triclinic C₁₃H₉N₃O₆S₄ (P-1, triclinic) by r²SCAN+rVV10 → 2p-projected electron count per N site in the occupied bands 1.8, occupied N 2p band centre relative to the VBM -9.68 eV, 3p-projected electron count per S site in the occupied bands 3.8, occupied S 3p band centre relative to the VBM -5.01 eV
trigonal V₄Cr₃Ru₂ intermetallic (P-3m1, trigonal) by r2SCAN → shortest V–Ru bond length 2.56 Å, shortest V–Cr bond length 2.57 Å
monoclinic Na₂MgRhO₄ (sodium magnesium rhodium oxide) (P2/m, monoclinic) by r2SCAN → avg. Bader vol. (Na) 7.5 Å^3, avg. Bader vol. (Mg) 4.5 Å^3, avg. Bader vol. (Rh) 11.3 Å^3, avg. Bader vol. (O) 13.4 Å^3
tetragonal CsRb₂PdF₅ (cesium rubidium palladium fluoride) (P4/mbm, tetragonal) by r²SCAN shifted to the HSE06 gap → zero-frequency electronic refractive index 1.54, ε_∞ 2.38, n at 589 nm 1.55, long-wavelength birefringence 0.018, birefringence Δn at 589 nm 0.020, Abbe value 61
rhombohedral La₂Zn₁₇ intermetallic (R-3m, rhombohedral) by r2SCAN → R at λ = 450 nm 70 %, R at λ = 550 nm 68 %, R at λ = 633 nm 65 %, R at λ = 650 nm 64 %
monoclinic Li₂SrThCl₈ (lithium strontium thorium chloride) (P2/m, monoclinic) by HSE06 → calculated minimum vertical gap between the valence and conduction bands 5.53 eV, calculated electronic band gap E_g with SOC included 5.52 eV, calculated minimum vertical band gap in the presence of SOC 5.52 eV
trigonal NaSr₃Gd(PO₄)₃F (P-3, trigonal) by r2SCAN → calculated E_gap 4.94 eV
orthorhombic BaNiGa₄ intermetallic (Pmma, orthorhombic) by r2SCAN → real part of the dielectric function at 633 nm 0.06, imaginary dielectric function ε_2(633 nm) 24